First-principles data

La-Pd-Bi compound LaPd$_{6}$Bi (space group P4/mmm, no. 123), Sn-for-Bi substitution ($\mathrm{Sn_{Bi}}$), 1 out of 4 | r²SCAN | density of electronic states g(E) within roughly 0.4 eV on either side of the Fermi level 0.333 states/eV per atom
LaScGa2 (space group P4/mmm), Sr substituting for La, 1 in 8 | HSEsol | density of electronic states g(E) within roughly 0.4 eV on either side of the Fermi level 0.464 states/eV per atom
iron digermanide (FeGe$_{2}$) (space group I4/mcm, no. 140), Na-for-Ge substitution ($\mathrm{Na_{Ge}}$), 1 out of 16 | r²SCAN+rVV10 | density of electronic states g(E) within roughly 0.4 eV on either side of the Fermi level 0.423 states/eV per atom | spin polarisation near the Fermi level -13.46 % | M$_{tot}$ per cell 14.09 Bohr magnetons | largest local magnetic moment (spin contribution) 2.209 Bohr magnetons
potassium sodium tantalum oxide KNaTa$_{2}$O$_{6}$ (space group Fm$\bar{3}$m, no. 225), Li-for-Na substitution ($\mathrm{Li_{Na}}$), 1 out of 4 | r²SCAN | lattice parameter a 7.939 Å | mean distance between the dopant and its 12 nearest neighbours 2.719 Å | volume change per atom 0.116 %
francium sodium indium fluoride Fr$_{2}$NaInF$_{6}$ (space group Fm$\bar{3}$m, no. 225) | r²SCAN+SOC | directional harmonic mean hole mass ⟨1/m$_{h}$*⟩⁻¹ 1.478 m_0
iridium indium oxide IrIn$_{2}$O$_{6}$ (space group P4$_{2}$/mnm, no. 136), (001) face, film thickness 9.8 Å | r²SCAN | total magnetic moment per atom 0.33 μ_B/atom
Pd5Au2Ag (space group Pbam), Cu substituting for Ag, 1 in 4 | GGA-PBEsol | substitutional energy -0.05 eV
Y-Ni-Zn compound YNi$_{2}$Zn (space group Pmma, no. 51), (001) face, film thickness 13.0 Å | r²SCAN+rVV10 | density of electronic states g(E) within roughly 0.2 eV on either side of the Fermi level 0.609 states/eV per atom
Au8CuGe2 (space group C2/m), neutral Cu-on-Ge antisite, 33-atom cell, from the pure elements | WC (remark: doubtful: it includes the strain energy of another functional's geometry) | E$_{form}$ 0.15 eV
Cd3 Cl2 O2 (space group P2$_{1}$/c, no. 14) | DFT-LDA (remark: doubtful: it includes the strain energy of another functional's geometry) | enthalpy of formation -1.24 eV/atom
zirconium trisulfide (ZrS$_{3}$) (space group P2$_{1}$/m, no. 11) | r²SCAN+D3(BJ) | average volume per atom 20.8 Å^3/atom
InSbTe2S (space group Cm) | PET-OMat-S+D3(BJ) (machine-learned potential) | enthalpy of formation -0.27 eV/atom
N2 O1 Zr2 (space group I4/mmm, no. 139), neutral interstitial N ($\mathrm{N_{i}}$), 25-atom cell, chemical potentials of the pure elements | r²SCAN+D3(BJ)-ATM (remark: doubtful: it includes the strain energy of another functional's geometry) | E$_{form}$ 2.60 eV
Ca-Rh-Pt compound Ca$_{2}$Rh$_{3}$Pt (space group R$\bar{3}$m, no. 166), Ag-for-Rh substitution ($\mathrm{Ag_{Rh}}$), 1 out of 12 | r²SCAN | substitutional energy 0.21 eV
silver copper tin sulfide Ag$_{2}$CuSnS$_{4}$ (space group I$\bar{4}$, no. 82) | PET-OMat-S (machine-learned potential) | stiffness matrix element C44 20.67 GPa | polycrystalline Poisson's ratio ν (Hill average) 0.382
CoGaGe, (110) film, about 10 Å thick (on the ordered crystal's own axes), with Mn for the outermost Co | r²SCAN | calculated band gap E$_{g}$ 0.00 eV
CsCl-type RhIn (space group Pm$\bar{3}$m, no. 221), Sb-for-Rh substitution ($\mathrm{Sb_{Rh}}$), 1 out of 16 | HSE | substitutional energy 4.02 eV
Zr-In compound Zr$_{5}$In (space group P$\bar{6}$2m, no. 189), Hf-for-Zr substitution ($\mathrm{Hf_{Zr}}$) (next to 2 In and 10 Zr), 1 out of 30 | rev-vdW-DF2 (remark: doubtful: it includes the strain energy of another functional's geometry) | substitutional energy -0.04 eV
C2 Mo1 Si1 Ti2 (space group P$\bar{6}$m2, no. 187), N-for-C substitution ($\mathrm{N_{C}}$) (next to 3 Mo and 3 Ti), 1 out of 16 | r²SCAN+D3(BJ)-ATM | density of electronic states g(E) within roughly 0.4 eV on either side of the Fermi level 0.396 states/eV per atom
Br2 C1 N2 Pb2 (space group C2/m, no. 12) | r²SCAN | enthalpy of formation -0.55 eV/atom
chalcopyrite silver aluminium sulfide, Rh-for-Al substitution ($\mathrm{Rh_{Al}}$), 1 out of 8 | HSE | substitutional energy 3.96 eV
cesium samarium sulfide CsSmS$_{2}$ (space group R$\bar{3}$m, no. 166), (11$\bar{2}$0) face, film thickness 6.2 Å | GGA-PBEsol | spin polarisation near the Fermi level 99.98 % | largest local magnetic moment (spin contribution) 5.307 Bohr magnetons
CoNi2AuN (space group P4/mmm), Sn substituting for Co, 1 in 6 | r²SCAN | lattice parameter a 3.830 Å | lattice constant c 3.902 Å | mean distance between the dopant and its 2 nearest neighbours 2.263 Å | volume change per atom 2.808 %
europium gold germanide EuAu$_{2}$Ge$_{2}$ (space group Fmmm, no. 69) | GGA-PBEsol | lattice parameter a 6.233 Å | unit-cell edge length b 6.236 Å | lattice constant c 10.36 Å | crystallographic density D$_{x}$ 11.40 g/cm³ | average nearest-neighbor distance 2.682 Å | average nearest-neighbor distance around Au (CN = 4) 2.596 Å